Calculated properties

## NaCaZnScSi4O12 (C2, #5)
r2SCAN meta-GGA results
field gradient Vzz (Sc): 1.18 ×10²¹ V/m²
field gradient's asymmetry (Sc): 0.94
quadrupole coupling size (Sc): 6.28 MHz
highest NQR line (Sc): 1.22 MHz

## AcCuSb2 (P4/nmm, #129)
r2SCAN+rVV10 results
colour CIELAB (L*): 70
colour CIELAB (a*): 1
colour CIELAB (b*): -6
colour CIELAB (C*): 6

## AgAuTeS3 (P21/m, #11)
r2SCAN meta-GGA results
interband ε2 (0.5 eV): 0.00
interband ε2 (0.75 eV): 0.02
interband ε2 (1 eV): 2.1
interband ε2 (1.25 eV): 6.1
interband ε2 (1.5 eV): 8.9
interband ε2 (2 eV): 8.2

## RbCaCeCl6 (P-31c, #163)
r2SCAN+U results
energy above hull: 29 meV/atom
density: 2.51 g/cm³